First-principles data

PBEsol gives S substituting for Mo at the coincidence interface of tetragonal MoSi₂(110) with Ta-terminated WC-type TaN(0001) (A = 0.71 nm² per solute, coincidence lattice of 4:9 surface meshes, azimuthal rotation 0.1°, TaN strained by 2.8% and 2.5%) (remark: not checked against measurements; an idealized interface, with no sites tried inside the TaN; the solute relaxes over 1 Å off that site) an energy of the solute at its most stable segregation site minus that on a substitutional site in bulk MoSi₂ of -3.17 eV. RPBE gives S substituting for Si at the coincidence interface of tetragonal MoSi2(110) with Ti-terminated TiN(111) (one solute atom per 0.71 nm², matched at 4:9 surface cells, rotated by 0.1°, TiN strained by 0.9% and 0.6%) (remark: not checked against measurements; an idealized interface, with no sites tried inside the TiN) an energy of the solute at its most stable segregation site minus that on a substitutional site in bulk MoSi₂ of -1.26 eV. PBEsol gives Cl-for-Si substitution at the (211) twin boundary in C11b MoSi₂ (solute coverage of one atom per 0.85 nm²) (remark: not checked against measurements) an energy of the solute at its most stable segregation site minus that on a substitutional site in bulk MoSi₂ of -1.52 eV. RPBE gives Mo substituting for Si at the coincidence interface of tetragonal MoSi2(110) with bcc Ta(110) (one antisite atom per 1.06 nm², matched at 3:7 surface cells, rotated by 24.7°, Ta strained by 1.4% and -3.1%) (remark: not checked against measurements; an idealized interface, with no sites tried inside the Ta) an energy of the solute at its most stable segregation site minus that on a substitutional site in bulk MoSi₂ of -1.97 eV. PBEsol predicts that Cl substituting for Mo at the metastable form of the coincidence interface of tetragonal MoSi2(110) with O-terminated α-quartz SiO2(0001) (A = 1.59 nm² per solute, coincidence lattice of 9:7 surface meshes, azimuthal rotation 19°, SiO₂ strained by 4.4% and 4%) (remark: not checked against measurements; an idealized interface, with no sites tried inside the SiO2; the partner has distorted; the clean interface may be only metastable; a lower, rearranged form isn't counted; the solute relaxes over 1 Å off that site) has an energy of the solute at its most stable segregation site minus that on a substitutional site in bulk MoSi₂ of -6.36 eV. RPBE predicts that Si substituting for Mo at the coincidence interface of tetragonal MoSi2(110) with Si-terminated 3C-SiC(111) (one antisite atom per 0.71 nm², matched at 4:9 surface cells, rotated by 0.1°, SiC strained by -2% and -2.3%) (remark: not checked against measurements; an idealized interface, with no sites tried inside the SiC) has an energy of the solute at its most stable segregation site minus that on a substitutional site in bulk MoSi₂ of -3.33 eV. r2SCAN gives Mo substituting for Si at the coincidence interface of tetragonal MoSi2(110) with N-terminated wurtzite AlN(000-1) (substituting on the most compressed Si site, one antisite atom per 0.71 nm², matched at 4:9 surface cells, rotated by 0.1°, AlN strained by -2.8% and -3.1%) (remark: not checked against measurements; an idealized interface, with no sites tried inside the AlN) a bulk-to-segregation-site energy difference for the solute, substitutional in bulk MoSi₂ as reference (negative = exothermic segregation) of -1.04 eV. PBEsol gives Cl substituting for Mo at the coincidence interface of tetragonal MoSi2(110) with Ti(0001) (1 solute per 0.71 nm², 4:9 surface unit cell match, twist angle 0.1°, Ti strain 2.8% and 2.5%) (remark: not checked against measurements; an idealized interface, with no sites tried inside the Ti) an energy of the solute at its most stable segregation site minus that on a substitutional site in bulk MoSi₂ of -4.17 eV. r2SCAN predicts that Mo substituting for Si at the coincidence interface of tetragonal MoSi2(110) with β-Si3N4(0001) (antisite at an Si site, 1.0 Å from the interface plane, 0.53 nm² of interface per antisite, matching 3:1 surface unit cells, rotated 29.9°, Si₃N₄ at 3.1% and 2.8% strain) (remark: not checked against measurements; an idealized interface, with no sites tried inside the Si3N4) has a bulk-to-segregation-site energy difference for the solute, substitutional in bulk MoSi₂ as reference (negative = exothermic segregation) of -3.28 eV. r²SCAN+rVV10 predicts that Si substituting for Mo at the coincidence interface of tetragonal MoSi2(110) with two sheets of graphene (one antisite atom every 0.71 nm², supercell of 4:13 surface cells, 13.9° in-plane rotation, 2.1% and 1.8% strain on the graphene side) (remark: not checked against measurements; an idealized interface, with no sites tried inside the graphene) has an energy of the solute at its most stable segregation site minus that on a substitutional site in bulk MoSi₂ of -4.52 eV. r2SCAN predicts that Mo substituting for Si at the coincidence interface of tetragonal MoSi2(110) with Ru(0001) (1 antisite/1.24 nm², supercell matching 7:19 surface cells, rotation θ = 4.2°, ε(Ru) = 1.6%, 1.3%) (remark: not checked against measurements; an idealized interface, with no sites tried inside the Ru) has an energy of the solute at its most stable segregation site minus that on a substitutional site in bulk MoSi₂ of -2.79 eV.